Simulation summary

hydroxylated (101) face of α-cristobalite (SiO2) bearing 4.9 Q³ silanols per nm², etch step (*NH)Si(CH3)3 + H2O(g) → *NH2 + Si(CH3)3(OH)(g) (H2O breaking the last Si-N back bond), cell area 1.63 nm² by RPBE//r2SCAN+rVV10 (remark: not checked against measurements; a better way to the gas may need less) -> desorption energy E_des of the volatile product -0.04 eV